Simulation summary

formula & method & remark & result \\
\hline
gas-phase reaction Fe(C5Me5)2 → Fe(C5Me5) + C5Me5 & a collision-limit estimate on ωB97M-V//PBE0-D3(BJ) & not checked against measurements; the functionals disagree widely & maximum possible log10 k∞ at 200 °C, k∞ in s⁻¹ -24.9; maximum possible log10 k∞ at 300 °C, k∞ in s⁻¹ -16.5; maximum possible log10 k∞ at 400 °C, k∞ in s⁻¹ -10.7 \\
gas-phase reaction Ca(C5Me5)2 → Ca(C5Me5) + C5Me5 & a collision-limit estimate on PBE0-D3(BJ) & not checked against measurements & maximum possible log10 k∞ at 200 °C, k∞ in s⁻¹ -18.2; maximum possible log10 k∞ at 300 °C, k∞ in s⁻¹ -11.7; maximum possible log10 k∞ at 400 °C, k∞ in s⁻¹ -7.1 \\
gas-phase reaction Cr(CO)5(PF3) → Cr(CO)4(PF3) + CO & a collision-limit estimate on CCSD(T)//PBE0-D3(BJ) & not checked against measurements & maximum possible log10 k∞ at 200 °C, k∞ in s⁻¹ -1.7; maximum possible log10 k∞ at 300 °C, k∞ in s⁻¹ 1.8; maximum possible log10 k∞ at 400 °C, k∞ in s⁻¹ 4.3 \\
gas-phase reaction HfI(OMe)3 → Hf(OMe)3 + I & a collision-limit estimate on ωB97M-V//PBE0-D3(BJ) & not checked against measurements & maximum possible log10 k∞ at 200 °C, k∞ in s⁻¹ -22.8; maximum possible log10 k∞ at 300 °C, k∞ in s⁻¹ -15.7; maximum possible log10 k∞ at 400 °C, k∞ in s⁻¹ -10.7 \\
gas-phase reaction [InCl2(OAc)]2 → 2 InCl2(OAc) & a collision-limit estimate on CCSD(T)//PBE0-D3(BJ) & not checked against measurements & maximum possible log10 k∞ at 200 °C, k∞ in s⁻¹ 7.1; maximum possible log10 k∞ at 300 °C, k∞ in s⁻¹ 9.1; maximum possible log10 k∞ at 400 °C, k∞ in s⁻¹ 10.5 \\
the gas-phase reaction Hf(CF3)(OMe)3 → Hf(OMe)3 + CF3 & a collision-limit estimate on r²SCAN-D4//PBE0-D3(BJ) & not checked against measurements & maximum possible log10 k∞ at 200 °C, k∞ in s⁻¹ -14.2; maximum possible log10 k∞ at 300 °C, k∞ in s⁻¹ -8.3; maximum possible log10 k∞ at 400 °C, k∞ in s⁻¹ -4.1 \\
the gas-phase reaction LaCp2(NEt2) → LaCp2 + NEt2 & a collision-limit estimate on r²SCAN-D4//PBE0-D3(BJ) & not checked against measurements & maximum possible log10 k∞ at 200 °C, k∞ in s⁻¹ -14.7; maximum possible log10 k∞ at 300 °C, k∞ in s⁻¹ -8.5; maximum possible log10 k∞ at 400 °C, k∞ in s⁻¹ -4.2 \\
gas-phase reaction Ru(PF3)4 → Ru(PF3)3 + PF3 & a collision-limit estimate on PBE0-D3(BJ) & not checked against measurements; a ground state's spin is unsure & maximum possible log10 k∞ at 200 °C, k∞ in s⁻¹ -1.2; maximum possible log10 k∞ at 300 °C, k∞ in s⁻¹ 2.4 \\